formula; symmetry; system; method; remark; result
Cs2Mg2InCl7; I4/mmm; -; r2SCAN+rVV10; -; hole mass (in the ab plane) 1.3 m_e
Zn2MnTaO6; P1; -; r2SCAN+U; -; Curie Weiss temperature 5.1 K
AlVO4; I-4; -; r2SCAN meta-GGA; -; "gap slope with pressure 344 meV/GPa; calculated gap slope with log volume -2.10 eV; calculated least direct gap slope with log volume -0.71 eV; hydrostatic bulk modulus 6.1 GPa"
Sc2FeSnC; P4/mmm; -; r2SCAN meta-GGA; -; "nearest neighbours (Fe–C) 1.95 Å; nearest neighbours (Sc–C) 2.30 Å; nearest neighbours (Sc–Sn) 3.02 Å"
Mg3Rh2In; Cmmm; -; r2SCAN meta-GGA; -; "nearest neighbours (Rh–In) 2.70 Å; nearest neighbours (Mg–Rh) 2.73 Å; nearest neighbours (Mg–In) 2.79 Å"
CuHfZrS4; Imma; -; r2SCAN meta-GGA; -; "states at the Fermi level per eV per atom of its element (Cu 3d) 0.066; states at the Fermi level per eV per atom of its element (Hf 5d) 0.77; states at the Fermi level per eV per atom of its element (Zr 4d) 1.23; states at the Fermi level per eV per atom of its element (S 3p) 0.091"
MgCoRhSn; F-43m; -; r2SCAN meta-GGA; -; "mean Bader charge (Mg) 1.61 e; mean Bader charge (Co) -0.38 e; mean Bader charge (Rh) -1.38 e; mean Bader charge (Sn) 0.16 e"
C7H12Li2O11S; P-1; -; r2SCAN+rVV10; -; "shear modulus 14.3 GPa; Young's modulus 36.6 GPa; Poisson ratio 0.28; density 1.83 g/cm³; hydrostatic bulk modulus 25.9 GPa; universal anisotropy index 2.9"
Rb2OsBrCl6; P-1; -; r2SCAN+rVV10; -; "hole mass (along [01−1]) 1.9 m_e; hole mass (at 5° from the normal to the bc plane) 39 m_e"
AgXeF9; I4/m; -; r2SCAN+rVV10; -; "nearest neighbours (Xe–F) 1.85 Å; nearest neighbours (Ag–F) 1.92 Å"
CeNiSnH; Pnma; -; r2SCAN meta-GGA; -; "field gradient Vzz (Ni) -2.54 ×10²¹ V/m²; field gradient's asymmetry (Ni) 0.58; quadrupole coupling size (Ni) 9.95 MHz; highest NQR line (Ni) 5.24 MHz; field gradient Vzz (Sn) 13.1 ×10²¹ V/m²; field gradient's asymmetry (Sn) 0.41"
Pd5Cu4Ag; P4/mmm; -; r2SCAN meta-GGA; -; "field gradient Vzz (Ag) -0.41 ×10²¹ V/m²; field gradient's asymmetry (Ag) 0.00"
TaMo4; I4/mmm; -; r2SCAN meta-GGA; -; formation energy -0.12 eV/atom
Ca2MgPd4Sn3; P-4m2; 119Sn Mössbauer spectrum; r2SCAN meta-GGA; -; mean isomer shift against CaSnO3 or SnO2 1.76 mm/s
Ni2AlSi2; P-3m1; -; r2SCAN meta-GGA; metallic, and in good metals electrons carry most of the heat; "bulk over shear modulus 2.67; longitudinal sound speed 6.92 km/s; transverse sound speed 3.46 km/s; mean sound speed 3.88 km/s; Debye temperature 498 K; minimum lattice thermal conductivity 1.4 W/(m K)"
Sc2Pd2Ga; C2/c; -; r2SCAN meta-GGA; -; "reflectance (450 nm) 41 %; reflectance (550 nm) 49 %; reflectance (633 nm) 57 %; reflectance (650 nm) 58 %"